{"formula": "PF2O_ads on iridium (111)", "xc": "r²SCAN+rVV10//rev-vdW-DF2", "remark": "the same calculation in rev-vdW-DF2 missed its lab check", "formation energy relative to H2O(g), PH3(g), HF(g) and H2(g) [eV]": -3.51}
{"formula": "dipolar dissociation (DD) channel e⁻ + NbO(NH2)2 → O⁻ + [Nb(NH2)2]⁺ + e⁻ (gas phase)", "xc": "PBE0-D3(BJ)//ωB97X-D3(BJ)", "remark": "not checked against measurements", "thermochemical onset at 0 K [eV]": 12.55}
{"formula": "bare Mo(110) versus amorphous Si3N4 with 4.3 NH2 and 4.3 NH per nm²", "case": "initial uptake of bis(acetylacetonato)dioxomolybdenum after the inhibitor acetylacetone (enol) (100 Pa; a layer with a one-molecule gap in each cell wherever it stays), precursor at 10 Pa", "xc": "transition-state theory on rev-vdW-DF2//r²SCAN+rVV10 (no better than guessing on published processes)", "remark": "this method missed its lab check on sticking probabilities; first steps on ideal surfaces, not a film's selectivity; one patch of a glass that a learned potential made; the slab has a lower form; this approach missed its lab check on selectivity; uptake on Mo(110) may be too high; uptake on Si3N4 may be too low", "lg of the substrate-to-substrate uptake rate ratio, Mo(110) divided by Si3N4, T = 150 °C": 3.0, "lg of the substrate-to-substrate uptake rate ratio, Mo(110) divided by Si3N4, T = 250 °C": 3.8, "lg of the substrate-to-substrate uptake rate ratio, Mo(110) divided by Si3N4, T = 350 °C": 4.2}
{"formula": "amorphous 2:1:1 indium-gallium-zinc oxide", "case": "O atom (bonded to 1 In, 1 Ga and 1 Zn; 3.27 Å from the defect) at interstitial H (charge -1; as H on metal; nearest metals Zn at 1.6 Å, Ga at 1.8 Å, In at 3.0 Å, In at 3.2 Å and Zn at 3.3 Å)", "xc": "LAK on r²SCAN geometries", "remark": "such values missed their lab check; a learned potential made the glass; usually not the lowest form at this charge", "NQCC C_Q for ¹⁷O [MHz]": 4.35}
{"formula": "a-TiO2 with an OH site density of 4.1 sites/nm²", "case": "reaction O-H* + Mo(NMe2)4 → O-Mo(NMe2)3* + HNMe2 (Mo(NMe2)4 = tetrakis(dimethylamido)molybdenum), 1.46 nm² cell, gas at 10 Pa", "xc": "transition-state theory on optB88-vdW//r²SCAN+rVV10", "remark": "r2SCAN+rVV10 missed its lab check on sticking probabilities; a lower path may exist; one patch of a glass that a learned potential made", "log kb (base 10, backward reaction, s⁻¹) at 250 °C": 5.4, "log10 of the reactive sticking probability at 250 °C": 0.0}
{"formula": "bixbyite In2O3", "sg": "Ia-3", "case": "interstitial O next to interstitial O, charge +1, spin 1/2, about C1 symmetry, nucleus: O with 1 O at 1.46 Å and 2 In at 2.08 to 2.24 Å, part of the defect, 2.64 Å from the atom with the most spin", "xc": "PBEsol on HSE06 geometries", "¹⁷O A_iso [MHz]": -2.44, "axial component of the ¹⁷O hyperfine tensor, (A∥ − A_iso)/2 [MHz]": -14.4, "¹⁷O CQ [MHz]": -18.3, "net spin within the atom's Voronoi cell [electrons]": 0.083}
{"formula": "wurtzite Ga0.75Sc0.25N with Gd on 2.08% of the cation sites", "case": "stress-free, one quasi-random Ga35Sc12GdN48 cell, uniform polarization reversal through the layered hexagonal structure", "xc": "DFT (PBEsol)", "remark": "not checked against measurements", "polarization reversal barrier [meV per formula unit]": 240.2, "relative energy of the reversed state (initial state = 0, dopants not redistributed) [meV per formula unit]": 4.3}
{"formula": "4H-SiC", "sg": "P63mc", "case": "N on C's site next to a vacancy of C, 4H polytype, charge +1, on the C site with 4 Si at 1.89 Å and the C site with 4 Si at 1.88 to 1.90 Å, atom: C with 4 Si at 1.88 to 1.97 Å, 2.9 Å from the defect", "xc": "r²SCAN ΔSCF", "remark": "such values missed their lab check", "C 1s binding energy shift with respect to the corresponding site in the pristine bulk [eV]": 0.77, "ΔEB(C 1s) relative to the perfect-crystal C site average [eV]": 0.80, "initial-state C 1s binding-energy shift with respect to the corresponding site in the pristine crystal [eV]": 0.97, "screening contribution to the C 1s binding-energy shift with respect to the corresponding site in the pristine crystal [eV]": -0.20}
{"formula": "gaseous TeCl(OiPr)", "case": "name: chloro(isopropoxo)tellurium", "xc": "ωB97M-V//ωB97X-D3(BJ)", "remark": "not checked against measurements", "first vertical ionization energy [eV]": 8.39, "vertical electron affinity [eV]": 0.38, "electron affinity E(optimized neutral) − E(optimized anion) [eV]": 1.96, "vertical photodetachment energy of the anion [eV]": 3.39}
{"formula": "InGaZnO4", "sg": "P2/m", "case": "Zn on In's site, Ga and Zn ordered in rows, charge -1, on the In site with 6 O at 2.15 to 2.21 Å, atom: In with 6 O at 2.16 to 2.24 Å, 3.2 Å from the defect", "xc": "r²SCAN ΔSCF", "remark": "such values missed their lab check, which had only other elements", "In 3d binding energy shift with respect to the corresponding site in the pristine bulk [eV]": -0.38, "ΔEB(In 3d) relative to the perfect-crystal In site average [eV]": -0.35, "initial-state In 3d binding-energy shift with respect to the corresponding site in the pristine crystal [eV]": -0.38, "screening contribution to the In 3d binding-energy shift with respect to the corresponding site in the pristine crystal [eV]": 0.00}
{"formula": "Hf in place of one Al atom in the top plane of the Al-terminated RuAl(100) surface", "xc": "RPBE on rescaled rev-vdW-DF2 geometries", "remark": "the same calculation in rev-vdW-DF2 missed its lab check on pure metals", "substitution energy of Hf for Al relative to bulk Hf and bulk Al [eV]": -0.12, "segregation energy ΔE_seg referenced to a like site 5.8 Å beneath the surface (negative values favour this site) [eV]": 0.26}
{"formula": "pristine W(100)", "case": "one impact of a neutral 8 eV He atom, incident along the normal, on a line that passes 1.46 Å from W at the top and 1.59 Å from W at the top, slab at 0 K, depths below the host's highest atom, negative above it", "xc": "r²SCAN molecular dynamics", "remark": "one trajectory, not a mean", "projectile depth at 0.7 fs [Å]": -3.17, "projectile depth at 4 fs [Å]": -2.52, "projectile depth at 7.4 fs [Å]": -1.87, "projectile depth at 10.9 fs [Å]": -1.23, "projectile depth at 14.9 fs [Å]": -0.59, "projectile depth at 20.5 fs [Å]": -0.03}
{"formula": "polar orthorhombic (Pca21) HfO2 with Ca on 3.12% of the cation sites and compensating vacancies on 1.56% of the O sites", "case": "(111) film at +2% biaxial strain, one quasi-random Hf31CaO63 cell", "xc": "r²SCAN+rVV10", "volume per cation site [Å³]": 34.04, "mean polar displacement of the anions from their fluorite sites [Å]": 0.256, "mean in-plane stress (tensile positive) [GPa]": 6.7}
{"formula": "α-quartz SiO2", "sg": "P3221", "case": "C on O's site, charge -1, spin 1/2, about C1 symmetry, nucleus: O with 2 Si at 1.60 to 1.65 Å, 2.81 Å from the atom with the most spin", "xc": "hybrid DFT (HSE06)", "¹⁷O principal hyperfine coupling constant (smallest in magnitude) [MHz]": -3.38, "principal component of A(¹⁷O) with the second-largest magnitude [MHz]": -3.58, "principal component of A(¹⁷O) with the largest absolute value [MHz]": -17.9, "core spin-polarisation contribution to A_iso(¹⁷O) [MHz]": 3.66}
{"formula": "the reaction CH3NHCH2* → CH3NHCH* + H* on Ni(111)", "xc": "r²SCAN+rVV10//rev-vdW-DF2", "remark": "the same calculation in rev-vdW-DF2 missed its lab check", "transition-state energy relative to the adsorbed reactant [eV]": 0.60}
{"formula": "a free-standing (110) film of 8 cation layers cut from monoclinic (P21/c) ZrO2", "case": "with 3 H2O taken up on each face per 39 Å² cell", "xc": "r²SCAN+rVV10", "remark": "not checked against measurements", "average Bader charge on the cations of cation plane 1, counting inwards from the surface (mean of the two sides) [e]": 2.70, "average Bader charge on the cations of cation plane 2, counting inwards from the surface (mean of the two sides) [e]": 2.68, "average Bader charge on the cations of cation plane 3, counting inwards from the surface (mean of the two sides) [e]": 2.68, "average Bader charge on the cations of cation plane 4, counting inwards from the surface (mean of the two sides) [e]": 2.68}
{"formula": "surface-chlorinated monoclinic HfO2(-111) (Cl coverage: 9.2 atoms/nm²)", "case": "reaction HfH* + 3 Cl* → Hf vacancy + HfHCl3(g) at a top Hf atom (originally bonded to 4 O and 3 Cl), 1.31 nm² cell", "xc": "rev-vdW-DF2//r²SCAN+rVV10", "remark": "not checked against measurements; includes the strain of a crowded layer; may include a rearrangement of the surface", "energy to desorb the etch product [eV]": 2.11}
{"formula": "Ga-doped polar orthorhombic ZrO2 (Pca2₁) with Ga on 6.25% of cation sites and charge-compensating vacancies on 1.56% of O sites", "case": "(111) film at -1% biaxial strain, one quasi-random Zr30Ga2O63 cell", "xc": "r²SCAN+rVV10", "remark": "not checked against measurements; the polar phase is strongly distorted", "lattice parameter a [Å]": 5.252, "cell parameter b [Å]": 5.045, "c lattice parameter [Å]": 5.070}
{"formula": "hexagonal TaN (tantalum mononitride)", "sg": "P-6m2", "case": "interstitial oxygen atom, most stable site, O next to 3 Ta and 6 N, O taken from H2O with release of H2", "xc": "RPBE on rescaled r²SCAN geometries", "remark": "not checked against measurements", "E_sol (no ZPE) [eV]": 2.95, "solution energy including r2SCAN zero-point energy [eV]": 2.80}
{"formula": "O-vacancy defect near the interface of an amorphous ZrO2 film on amorphous Al2O3", "case": "3.1 Å into the amorphous ZrO2 from interface 2, at a site bonded to 2 Zr", "xc": "hybrid DFT (HSE06)", "remark": "one site in one model", "net spin moment, q = +1 [μB]": 1, "d(Zr–Zr), shortest across the vacancy in the +1 charge state [Å]": 4.77, "Hirshfeld spin moment of the Zr atom carrying the most spin, charge state +1 [μB]": 0.52}
{"formula": "bare Ru(0001)", "case": "C atom (bonded to 3 H and N) of intact adsorbed MeNH2, coverage 0.99 per nm²", "xc": "r²SCAN on r²SCAN+rVV10 geometries", "ground-state Bader charge of C [e]": 0.31, "Bader charge of C with the core hole (hole charge included) [e]": -0.82, "Bader electrons gained by the adsorbate upon core-hole creation (overestimates the charge transfer)": 0.41}
{"formula": "Ta(NtBu)(NEt2)3 adsorbed on β-Si3N4(0001) with 6.0 NH2 and 6.0 NH per nm²", "case": "coverage 0.67 per nm², intact", "xc": "RPBE-D3//r²SCAN+rVV10", "remark": "not checked against measurements", "energy of adsorption, negative when adsorption is favorable [eV]": -1.01}
{"formula": "isolated Na atom on suspended graphene with a 555-777 reconstructed double vacancy", "xc": "RPBE on r²SCAN+rVV10 geometries", "remark": "the same calculation in r2SCAN+rVV10 missed its lab check", "binding strength at the deepest site, measured from the isolated atom (positive if bound) [eV]": 1.64, "transition-state energy relative to the isolated atom, for passage through the sheet [eV]": 7.90, "energy change from an adatom on the pristine sheet to the most stable site [eV]": -1.20, "energy of the penetration transition state referenced to the adatom on the pristine sheet [eV]": 8.34}
{"formula": "alpha-quartz germanium oxide", "case": "migration of the boron interstitial, path: the lowest for long-range travel, charge +1", "xc": "DFT (r2SCAN)", "remark": "not checked against measurements", "Em(ΔV/V0 = -1.5%, hydrostatic strain) [eV]": 2.730, "Em(ΔV/V0 = +1.5%, hydrostatic strain) [eV]": 2.763, "activation energy for migration under -2% biaxial strain in the (001) plane [eV]": 2.616, "activation energy for migration under +2% biaxial strain in the (001) plane [eV]": 2.873, "migration energy at -1% strain under uniaxial stress along [100], most favorable orientation [eV]": 2.748, "migration energy at +1% strain under uniaxial stress along [100], most favorable orientation [eV]": 2.796}
{"formula": "bare NiAl(110) surface", "case": "F atom (bonded to 2 Al of the surface; one of 2 alike) of reacted F2 (split into 2 × F (on Al)), coverage 1.08 per nm²", "xc": "r²SCAN+rVV10", "remark": "other products may be lower", "length of the shortest bond from fluorine to surface aluminum [Å]": 1.86, "maximum bond length r_max(F–Al_surf) [Å]": 1.93, "Δz above the uppermost heavy atom of the adsorbate-free surface [Å]": 1.5}
{"formula": "gas-phase dissociative ionization e⁻ + GeMe(OMe)2 → Ge(OMe)2⁺ (rearranged) + CH3 + 2 e⁻", "xc": "PBE0-D3(BJ)//ωB97X-D3(BJ)", "remark": "not checked against measurements", "thermochemical onset at 0 K [eV]": 9.85}
{"formula": "GaN:Ge (P63mc, [Ge] = 1.2×10²¹ cm⁻³, 2.78% of Ga sites)", "case": "periodic array of neutral dopants, at the undoped r2SCAN lattice, no spin-orbit coupling", "xc": "HSE06 on r²SCAN geometries", "remark": "this method missed its lab check", "optical effective mass along the c axis (undoped host, rigid bands, same electron concentration) [m₀]": 0.413, "conductivity effective mass perpendicular to c (pristine host, rigid-band model, same electron density) [m₀]": 0.465}
{"formula": "CdI2-type hafnium disulphide", "case": "fluorine incorporated on the sulfur sublattice", "xc": "hybrid DFT (HSE06)", "remark": "a further charge may be stable; this method missed its lab check", "maximum stable charge state, q_max [e]": 1, "lower limit of the stable charge states [e]": 0.00}
{"formula": "gas-phase reaction TaCl4(NHMe) → TaHCl4 + HN=CH2", "xc": "PBE0-D3(BJ)", "remark": "not checked against measurements", "ΔH_298K for the reaction [kJ mol⁻¹]": 228.1, "reaction entropy at 298 K and 1 bar [J/(mol K)]": 153}
{"formula": "aqueous conversion of [ZrCl(OH)(H2O)6]²⁺ (dodecahedral, singlet) to [ZrCl(OH)(H2O)4]²⁺ (octahedral, singlet)", "case": "balanced by liquid water", "xc": "ωB97M-V/SMD//B3LYP-D4 with no outer waters", "remark": "not checked against measurements", "standard Gibbs energy change (ΔG°, 25 °C) [kJ mol⁻¹]": 8.4}
{"formula": "gas-phase ligand substitution of Rh(CH2CHCH2)(CO)2 with SiH3N(CH3)2, giving Rh(N(CH3)2)(CO)2 and releasing SiH3CH2CHCH2", "xc": "PBE0-D3(BJ)//ωB97X-D3(BJ)", "remark": "not checked against measurements", "298 K reaction enthalpy [kJ mol⁻¹]": 138.1}
{"formula": "bond-breaking step that turns adsorbed CoH(PF3) into adsorbed Co(PF3) plus hydrogen adatom on Co/Si-terminated CoSi(100)", "xc": "harmonic transition-state theory on r²SCAN+rVV10//rev-vdW-DF2", "remark": "the same calculation in rev-vdW-DF2 missed its lab check on barriers; the slab's lower magnetic state isn't used", "log10 of the forward rate constant in s⁻¹ at 200 °C": 7.9, "log10 of the forward rate constant in s⁻¹ at 300 °C": 8.9, "log10 of the forward rate constant in s⁻¹ at 400 °C": 9.6}